Computed values

Ni2Zn3Sn2 (P63/mmc)
functional: r²SCAN
ρ: 7.52 g/cm³
E_compound − E_competing phases: 112 meV atom⁻¹
cohesive energy: 2.97 eV atom⁻¹
electronic DOS g(EF): 0.37 per eV per atom

Sm3Cu3Sb4(110) surface (I-43d)
functional: r²SCAN
NH3 adsorption energy ΔE_ads in the molecular state from r2SCAN: -1.21 eV